Simulation summary

## hexagonal La2O3 (P-3m1), interstitial H, with the pure elements as reservoirs
rev-vdW-DF2 with HSE06 band edges results
remark: a lower state may be missing; not checked against measurements
formation energy with Fermi level in mid gap: 0.36 eV
most stable charge with Fermi level in mid gap: 1 e

## α-Al2O3 (R-3c), Bi on Al's site, with the pure elements as reservoirs
rev-vdW-DF2 with HSE06 band edges results
remark: not checked against measurements
formation energy with Fermi level in mid gap: 8.87 eV
most stable charge with Fermi level in mid gap: 0.00 e

## beta-molybdenum disilicide (P6222), Li interstitial, atoms exchanged with reservoirs of the pure elements
r2SCAN with HSE06 band edges results
remark: an unsure finite-size correction; a lower state may be missing; not checked against measurements
formation energy with Fermi level in mid gap: 4.30 eV
most stable charge with Fermi level in mid gap: 1 e

## CuAu-ordered Ga0.5Al0.5As, H interstitial, ordered alloy, chemical potentials referenced to the elemental phases
HSE06 results
remark: a lower state may be missing; not checked against measurements
formation energy with Fermi level in mid gap: 1.39 eV
most stable charge with Fermi level in mid gap: -1 e
formation energy with Fermi level at valence band top (charge +1): 0.51 eV
formation energy with Fermi level at valence band top (charge -1): 2.32 eV

## ζ-niobium pentoxide, substitutional Sb impurity at the Nb site, atoms exchanged with reservoirs of the pure elements
r2SCAN with HSE06 band edges results
remark: not checked against measurements
formation energy with Fermi level in mid gap: 5.07 eV
most stable charge with Fermi level in mid gap: 0.00 e

## monoclinic ZrO2 (P21/c), Sc on Zr's site, with the pure elements as reservoirs
HSE06 results
remark: a hybrid suits this metal reservoir poorly; not checked against measurements
formation energy with Fermi level in mid gap: 0.94 eV
most stable charge with Fermi level in mid gap: -1 e
formation energy with Fermi level at valence band top (charge -1): 3.57 eV

## ordered Ge0.25Si0.75 (P-4m2), C interstitial, ordered alloy, chemical potentials referenced to the elemental phases
HSE06 results
remark: a lower state may be missing; not checked against measurements
formation energy with Fermi level in mid gap: 3.54 eV
most stable charge with Fermi level in mid gap: 0.00 e
formation energy with Fermi level at valence band top (charge +1): 3.37 eV
formation energy with Fermi level at valence band top (charge 0): 3.54 eV
formation energy with Fermi level at valence band top (charge -1): 4.45 eV

## α-silicon nitride, Pt interstitial, atoms exchanged with reservoirs of the pure elements
HSE06 results
remark: a lower state may be missing; a hybrid suits this metal reservoir poorly; not checked against measurements
formation energy with Fermi level in mid gap: 4.03 eV
most stable charge with Fermi level in mid gap: 0.00 e
formation energy with Fermi level at valence band top (charge +2): 0.72 eV
formation energy with Fermi level at valence band top (charge +1): 1.85 eV
formation energy with Fermi level at valence band top (charge 0): 4.03 eV
formation energy with Fermi level at valence band top (charge -2): 12.96 eV

## rutile germanium dioxide, substitutional F impurity at the O site, atoms exchanged with reservoirs of the pure elements
r2SCAN with HSE06 band edges results
remark: not checked against measurements
formation energy with Fermi level in mid gap: -0.92 eV
most stable charge with Fermi level in mid gap: 1 e

## 3R-molybdenum disulfide (R3m), Zn interstitial, atoms exchanged with reservoirs of the pure elements
r2SCAN+rVV10 with HSE06 band edges results
remark: a lower state may be missing; not checked against measurements
formation energy with Fermi level in mid gap: 1.50 eV
most stable charge with Fermi level in mid gap: 1 e

## polar orthorhombic hafnium oxide (Pca21), F interstitial, atoms exchanged with reservoirs of the pure elements
HSE06 results
remark: a lower state may be missing; not checked against measurements
formation energy with Fermi level in mid gap: -1.32 eV
most stable charge with Fermi level in mid gap: -1 e
formation energy with Fermi level at valence band top (charge +1): -1.74 eV
formation energy with Fermi level at valence band top (charge -1): 1.72 eV

## B-Ta2O5 (C2/c), W on Ta's site, with the pure elements as reservoirs
HSE06 results
remark: a hybrid suits this metal reservoir poorly; not checked against measurements
formation energy with Fermi level in mid gap: 2.38 eV
most stable charge with Fermi level in mid gap: 1 e
formation energy with Fermi level at valence band top (charge +1): 0.00 eV
formation energy with Fermi level at valence band top (charge 0): 3.68 eV
formation energy with Fermi level at valence band top (charge -1): 7.84 eV
formation energy with Fermi level at valence band top (charge -2): 12.23 eV